{"formula": "NaAuO2", "sg": "Cmcm", "case": "(100) surface, ending in NaAuO2 over NaAuO2, from the bulk band edges", "xc": "HSE06 hybrid DFT", "conduction band minimum below the vacuum level [eV]": 3.36}
{"formula": "monoclinic LiYW2O8 (lithium yttrium double tungstate)", "sg": "P2/c, #13", "case": "(011) surface plane, a half-occupied layer of Li2O2 termination above O, from the bulk band edges", "xc": "r2SCAN meta-GGA", "conduction band minimum below the vacuum level [eV]": 3.94}
{"formula": "Y2ScCrS6", "sg": "P21/c", "case": "(111) surface, ending in S over 3 S, from the bulk band edges", "xc": "HSE06 hybrid DFT", "conduction band minimum below the vacuum level [eV]": 4.52}
{"formula": "(001)-oriented monoclinic BaCuSi2P3 surface", "sg": "P21/m, #11", "case": "Ba termination above 2 P, from the bulk band edges", "xc": "HSE06 hybrid DFT", "conduction band minimum below the vacuum level [eV]": 1.06}
{"formula": "(001)-oriented layered perovskite Li2La2Ti3O10 surface", "case": "a half-occupied layer of Li termination above O, from the bulk band edges", "xc": "r2SCAN meta-GGA", "conduction band minimum below the vacuum level [eV]": 3.12}
{"formula": "(110)-oriented orthorhombic Ag8SnSe6 surface", "case": "Se termination above Ag, Ag and Ag, from the bulk band edges", "xc": "r2SCAN meta-GGA", "conduction band minimum below the vacuum level [eV]": 5.15}
{"formula": "Ca2Zr7O16", "sg": "R-3", "case": "(11-23) surface, ending in 5 O over 3 O, from the bulk band edges", "xc": "HSE06 hybrid DFT", "conduction band minimum below the vacuum level [eV]": 2.07}
{"formula": "orthorhombic SrAl2S4 (strontium thioaluminate)", "sg": "Cccm, #66", "case": "(023) surface plane, AlS termination above S, from the bulk band edges", "xc": "r2SCAN meta-GGA", "conduction band minimum below the vacuum level [eV]": 2.18}
{"formula": "cubic TiVF6 (titanium vanadium fluoride)", "sg": "Fm-3m, #225", "case": "(110) surface plane, 2 F termination above TiVF2, from the bulk band edges", "xc": "r²SCAN+U", "conduction band minimum below the vacuum level [eV]": 4.70}
{"formula": "(010)-oriented orthorhombic (NH4)2VOF4 surface", "sg": "Pna21, #33", "case": "H termination above H (out of NH2), NH (out of NH2) and F, from the bulk band edges", "xc": "r²SCAN+U+rVV10", "conduction band minimum below the vacuum level [eV]": 2.11}
{"formula": "(100)-oriented c-trizirconium tetranitride surface", "sg": "I-43d, #220", "case": "a half-occupied layer of Zr termination above 2 N, from the bulk band edges", "xc": "r2SCAN meta-GGA", "conduction band minimum below the vacuum level [eV]": 2.43}
{"formula": "(101)-oriented tetragonal BaAg2SiSe4 surface", "sg": "I-42m, #121", "case": "a half-occupied layer of Ba termination above Se, from the bulk band edges", "xc": "HSE06 hybrid DFT", "conduction band minimum below the vacuum level [eV]": 2.31}
{"formula": "(001)-oriented monoclinic ordered CuAlTe0.5Se1.5 surface", "sg": "C2, #5", "case": "Se termination above Al, from the bulk band edges", "xc": "r2SCAN meta-GGA", "conduction band minimum below the vacuum level [eV]": 4.05}
{"formula": "Si5O(PO4)6", "sg": "R-3", "case": "(2-1-16) surface, ending in O (out of 3 O) over 2 O, SiO, 2 O (out of 3 O) and O, from the bulk band edges", "xc": "r2SCAN meta-GGA", "conduction band minimum below the vacuum level [eV]": 3.83}
{"formula": "hexagonal Na6MnO4 (sodium manganese oxide)", "sg": "P63mc, #186", "case": "(11-20) surface plane, Na (out of NaO) termination above O (out of NaO) and Na, from the bulk band edges", "xc": "r²SCAN+U", "conduction band minimum below the vacuum level [eV]": 0.85}
{"formula": "(01-12)-oriented corundum-type diindium trisulfide surface", "case": "S termination above In, from the bulk band edges", "xc": "HSE06 hybrid DFT", "conduction band minimum below the vacuum level [eV]": 5.35}